Computed values

Sr₂AuBiO₆ (No. 12), +1.6% biaxial strain in the (010) plane by PBEsol -> calculated direct gap Eg,dir 1.571 eV
Cs2LuAgBr6 (Fm-3m) by MACE-MPA-0 (machine-learned potential) -> longitudinal wave speed cL in a polycrystal 2.566 km/s, isotropic aggregate VS 1.290 km/s, Debye characteristic temperature from elastic data 130.0 K
GaAl₂N₃ (No. 119), -1% biaxial strain in the (001) plane by PBEsol (remark: doubtful) -> hole conductivity effective mass (directional harmonic mean) 0.584 m0
Ba₂SrPbPt₂O₆ (No. 8) by r²SCAN -> average volume per atom 17 A^3/atom
ordered MgS₀.₂Te₀.₈ (No. 160) by PET-MAD-S 1.6 (machine-learned potential) -> K0 38 GPa
WNbC (No. 164) by r²SCAN -> intrinsic resistivity at 300 K 16 μΩ-cm
Sr₂ThAg₂S₅ (No. 12) by r²SCAN -> E_f -1.7 eV per atom
Ba₄BiAsO₈ (No. 65) by PBEsol -> average electron effective mass 0.51 m0
NbPd2 (Immm), -2% biaxial strain in the (100) plane by rVV10 -> density of electronic states g(E) within roughly 0.2 eV on either side of the Fermi level 0.651 states/eV per atom, average Fermi velocity 4.778 10⁵ m/s, strain energy 12.55 meV/atom, average in-plane stress (σxx + σyy)/2 (tensile > 0) -5.964 GPa
BiSb3Se4Te2 (Pm) by HISS -> calculated direct gap Eg,dir 0.998 eV
RbCaSbI6 (P312) by PBEsol -> elastic modulus C33 6.16 GPa, elastic modulus C44 4.11 GPa, ν (Hill average) 0.335, longitudinal wave speed cL in a polycrystal 1.763 km/s, isotropic aggregate VS 0.879 km/s, Debye characteristic temperature from elastic data 81.43 K
CsKLiP (R3m) by PET-OMat-S (machine-learned potential) -> Hill shear modulus 4.82 GPa, Young's modulus E in the Hill approximation 11.69 GPa, elastic modulus C11 21.97 GPa, elastic modulus C12 3.65 GPa, elastic modulus C13 3.37 GPa, elastic modulus C33 6.29 GPa
Ti₈Al₂BiSb (No. 2) by PBEsol -> calculated energy band gap 0.0 eV
NiSiP (No. 216), on the lattice of NiAlP by PBEsol+DMFT -> largest paramagnetic-state d-shell local moment at long times 0.025 μB, largest unscreened (instantaneous) d-shell local moment 0.985 μB, mass enhancement m*/m 1.067
ZnIn₃PSe₄ (No. 1) by PET-MAD-S 1.6 (machine-learned potential) -> K0 35 GPa
Ag₂HPS₄ (No. 1) by HSE06 -> calculated direct gap Eg,dir 2.905 eV